Calculations on the La-Co compound LaCo2 in R3m, #160 with DFT-r2SCAN yield a density of 8.49 g/cc, a cohesion energy of 4.39 eV per atom and a N(EF) of 0.53 per eV per atom.
With DFT-r2SCAN, we obtain for Na3MoO3F3 in R3, #146 a density of 3.42 g/cc, a signed distance to the hull of all other phases (positive above) of -22 meV/atom and a cohesion energy of 4.64 eV per atom.
Calculations on SeOBr2 (selenium oxybromide) in P-1, #2 with PBE+D3 yield a density of 3.58 g/cc. In the lab, SeOBr2 (phase not stated) shows a density of 3.38 g/cm³ (298 K).
Calculations on the lithium titanium oxide Li3Ti4O9 in C2/m, #12 with DFT-PBEsol yield a density of 3.79 g/cc and a N(EF) of 0.28 per eV per atom.
With DFT-r2SCAN, we obtain for the lutetium palladium germanide LuPdGe in Pnma, #62 a density of 10.59 g/cc, a signed distance to the hull of all other phases (positive above) of 9 meV/atom, a cohesion energy of 5.09 eV per atom and a N(EF) of 0.40 per eV per atom.
Calculations on the calcium manganese oxide CaMn2O4 in Fddd, #70 with r2SCAN+U yield a density of 4.30 g/cc. Experiment gives CaMn2O4 (marokite, Pbcm) a density of 4.64 g/cm³ (measured specific gravity).
With DFT-PBE, we obtain for the yttrium rhenium boride YReB4 in Cmmm, #65 a density of 8.49 g/cc, a signed distance to the hull of all other phases (positive above) of -8 meV/atom, a cohesion energy of 6.76 eV per atom and a N(EF) of 0.31 per eV per atom.
Calculations on Hf3BN in R-3m, #166 with DFT-r2SCAN yield a density of 12.80 g/cc, a cohesion energy of 7.18 eV per atom and a N(EF) of 0.634 per eV per atom.
With DFT-r2SCAN, we obtain for the cobalt sulfide Co4S5 in I-4, #82 a density of 4.00 g/cc, a cohesion energy of 4.10 eV per atom and a N(EF) of 0.70 per eV per atom.
Calculations on Dy3Tl5 in Cmcm with DFT-PBE yield a density of 11.53 g/cc, a signed distance to the hull of all other phases (positive above) of -14 meV/atom and a N(EF) of 0.57 per eV per atom.
Calculations on the lithium aluminum carbide LiAlC in P63mc, #186 with r2SCAN+rVV10 yield a density of 2.60 g/cc, a signed distance to the hull of all other phases (positive above) of 167 meV/atom and a cohesion energy of 4.43 eV per atom.
Calculations on LiAlSiS4 in I-4, #82 with r2SCAN+rVV10 yield a density of 2.16 g/cc, a signed distance to the hull of all other phases (positive above) of 2 meV/atom and a cohesion energy of 4.37 eV per atom.